When a Zn$_{Ga}$ center (4-fold site) in Ga$_3$CuBa$_2$Ge$_4$ (C222) (1 out of 9) is calculated with SevenNet-0 (machine-learned potential), the substitution energy is -0.02 eV.
When a Ga$_{Al}$ center in AlSr$_2$O$_3$H (I4mm) (1 out of 9) is calculated with r2SCAN+SOC (remark: doubtful: it includes the strain energy of another functional's geometry), the substitution energy is 2.96 eV.
We ran PET-OMat-S+D3(BJ) (machine-learned potential) on Hf substituting for Bi (site 1 of 3) in Bi3InSe6 (Cm) (1 in 9) and found that its substitution energy is -2.15 eV.
We ran PBEsol on a Pd$_{Pt}$ center in Al$_2$PtRu (P4/mmm) (1 out of 8) and found that its substitution energy is 0.30 eV.
We ran HSE06 on Pd substituting for Sb in famatinite Cu3SbS4 (I-42m) (1 in 4) (remark: doubtful: it includes the strain energy of another functional's geometry) and found that its substitution energy is 1.70 eV.
We ran r2SCAN+D3(BJ)-ATM on a B$_{Al}$ center in chalcopyrite AlAgS$_2$ (I$\bar{4}$2d) (1 out of 10) and found that its substitution energy is 2.46 eV.
We ran SevenNet-l3i5 (machine-learned potential) on a F$_{C}$ center (2-fold site) in Mg$_2$C$_3$ (P2$_1$/c) (1 out of 18) and found that its substitution energy is 2.51 eV.
When a Na$_{La}$ center in La$_2$MgGeO$_6$ (R$\bar{3}$) (1 out of 8) is calculated with r2SCAN (remark: doubtful: it includes the strain energy of another functional's geometry), the substitution energy is 9.03 eV.
We ran BLYP on a Ru$_{Fe}$ center (6-fold site) in Fe$_3$O$_4$ (I4$_1$/amd) (1 out of 12) (remark: doubtful: it includes the strain energy of another functional's geometry) and found that its substitution energy is 0.65 eV.
When Sb substituting for Co in TaCo2Al (Fm-3m) (1 in 16) is calculated with optB88-vdW (remark: doubtful: it includes the strain energy of another functional's geometry), the substitution energy is 4.16 eV.
We ran HSE06 on a Cr$_{Mo}$ center in Chevrel-phase Mo$_3$Te$_4$ (1 out of 12) and found that its substitution energy is 1.37 eV.
We ran HSE06 on a Sn$_{Zr}$ center in c-Zr$_3$N$_4$ (I$\bar{4}$3d) (1 out of 12) and found that its substitution energy is 5.94 eV.
We ran r2SCAN+D3(BJ)-ATM on an In$_{Si}$ center in CuLa$_3$SiS$_7$ (P6$_3$) (1 out of 4) and found that its substitution energy is 1.82 eV.
When a Sn$_{As}$ center (next to 1 Cs, 3 K and 7 Rb) in K$_2$Rb$_3$CsAs$_2$ (P3m1) (1 out of 8) is calculated with PBEsol, the substitution energy is 1.28 eV.
When a Ga$_{Si}$ center in K$_2$SiAs$_2$ (Ibam) (1 out of 10) is calculated with r2SCAN, the substitution energy is 0.28 eV.
We ran vdW-DF2 on an Ag$_{Cu}$ center (site 3 of 3) in Cu$_5$Si$_2$S$_7$ (P1) (1 out of 10) (remark: doubtful: it includes the strain energy of another functional's geometry) and found that its substitution energy is 0.44 eV.
We ran PBEsol on a Mg$_{Zn}$ center (site 2 of 2) in willemite (Zn$_2$SiO$_4$) (1 out of 12) and found that its substitution energy is -2.67 eV.
When an Al$_{Sn}$ center in BiSnRb (P6$_3$mc) (1 out of 8) is calculated with HSE06 (remark: doubtful: it includes the strain energy of another functional's geometry), the substitution energy is 0.70 eV.
When an Al$_{Ni}$ center in CuAu-type PtNi (1 out of 16) is calculated with r2SCAN, the substitution energy is -2.24 eV.
We ran PET-OMat-S (machine-learned potential) on a Ga$_{Hg}$ center (site 2 of 2) in Hg$_2$Cd$_4$Se$_5$Te (P3m1) (1 out of 6) and found that its substitution energy is -0.55 eV.
When a Nb$_{Ti}$ center in Cu$_2$Ti (P6/mmm) (1 out of 9) is calculated with r2SCAN+rVV10, the substitution energy is 0.15 eV.
When Mn substituting for Ni in LaSc2Ni (P4/mmm) (1 in 8) is calculated with AM05 (remark: doubtful: it includes the strain energy of another functional's geometry), the substitution energy is 1.19 eV.
We ran MS0 on a Ru$_{Ti}$ center in Heusler AlCo$_2$Ti (1 out of 8) (remark: doubtful: it includes the strain energy of another functional's geometry) and found that its substitution energy is 1.40 eV.
We ran AM05 on a Cu$_{Al}$ center in α2-AlTi$_3$ (1 out of 12) (remark: doubtful: it includes the strain energy of another functional's geometry) and found that its substitution energy is 1.46 eV.
We ran OFR2 on a Pt$_{Ta}$ center in A15 AuTa$_3$ (Pm$\bar{3}$n) (1 out of 24) (remark: doubtful: it includes the strain energy of another functional's geometry) and found that its substitution energy is -0.88 eV.
When a Eu$_{Sr}$ center in RhIr$_3$Sr$_2$ (R$\bar{3}$m) (1 out of 8) is calculated with PET-OMat-S (machine-learned potential), the substitution energy is -0.82 eV.
When a Hf$_{Zr}$ center in Ti$_2$ZrN$_3$ (P$\bar{3}$m1) (1 out of 8) is calculated with HSE06, the substitution energy is 0.10 eV.
When a Co$_{Pt}$ center in CuPtZr$_4$ (P4/mmm) (1 out of 4) is calculated with PBEsol, the substitution energy is 1.60 eV.
When an In$_{Zn}$ center (10-fold site) in Zn$_{12}$Lu (C2/m) (1 out of 24) is calculated with HSE06, the substitution energy is 0.68 eV.
When Zr substituting for Ta in TaPd (P4/nmm) (1 in 16) is calculated with MS1 (remark: doubtful: it includes the strain energy of another functional's geometry), the substitution energy is -0.56 eV.
When a S$_{Te}$ center (next to 1 Cd, 2 Hg and 1 Mg) in HgCd$_2$MgTe$_4$ (Pm) (1 out of 16) is calculated with GAM, the substitution energy is -0.12 eV.
We ran r2SCAN on a Mg$_{P}$ center (site 2 of 5) in BeP$_2$ (C2/c) (1 out of 32) and found that its substitution energy is 2.61 eV.